Calculated properties

compound & space group & case & functional & remark & result & experiment \\
\hline
Fe15Pd & Pm-3m & - & r2SCAN & - & density of states within about 0.4 eV of the Fermi energy 0.656 states/eV per atom; near-E$_F$ spin polarization -60.35 %; largest on-site spin moment 2.869 Bohr magnetons & - \\
orthorhombic InPdSr(001) & Pnma & 12.7 Å film & HSE06 & - & calculated VBM–CBM gap 0.00 eV & - \\
monoclinic AgKCl$_3$ & C2/c & neutral chlorine-site vacancy (2-fold site), 30-atom cell & HSE06 & doubtful & calculated widest gap in the density of states around E$_F$ 2.686 eV; net μ$_{spin}$ per cell 3 Bohr magnetons & - \\
orthorhombic Pd$_2$Pt$_{13}$Al & Amm2 & middle pair & EAM (force field) & - & defect pairing energy (negative when pairing is favourable) -0.031 eV & - \\
Ba3Sr3Ca & P63/m & (0001) surface, 6.9 Å film & r2SCAN & - & density of states within about 0.2 eV of the Fermi energy 1.948 states/eV per atom & - \\
orthorhombic Pb$_6$SSe$_3$Te$_2$ & Pmm2 & substitutional bismuth impurity at the lead site (site 1 of 6), 1 in 24 & AM05 & doubtful: it includes the strain energy of another functional's geometry & energy of substitution 0.45 eV & - \\
monoclinic AgCd$_3$Sc$_8$ & C2/m & - & r²SCAN-L & - & density of states within about 0.4 eV of the Fermi energy 1.370 states/eV per atom & - \\
tetragonal Ga$_2$Y$_4$O & I4/mmm & - & HSE06 & - & density of states within about 0.4 eV of the Fermi energy 0.329 states/eV per atom & - \\
monoclinic Zn$_4$Au$_8$Ba & C2/m & substitutional platinum impurity at the gold site (14-fold site), 1 in 16 & r2SCAN & - & a-axis length 10.46 Å; unit-cell parameter b 9.389 Å; unit cell dimension c 5.433 Å; average distance from the impurity site to the 14 nearest atoms 3.037 Å; ΔV/V (per-atom volumes) -0.549 % & - \\
zinc-blende AlP & F-43m & Te substituting for Al, 3.7% Te & optB86b-vdW & doubtful & net μ$_{spin}$ per cell 0.002 Bohr magnetons; largest on-site spin moment 0.000 Bohr magnetons & - \\
monoclinic Pt$_2$Ti$_2$S$_3$Se$_5$ & Pm & neutral sulfur-site vacancy (site 2 of 3), 24-atom cell & GFN1-xTB (tight binding) & - & density of states within about 0.4 eV of the Fermi energy 1.195 states/eV per atom & - \\
Au & R-3m & - & PBEsol+D3(BJ) & - & calculated VBM–CBM gap 0.00 eV & Au (Fm-3m): band gap = 0 eV (a metal, no gap) \\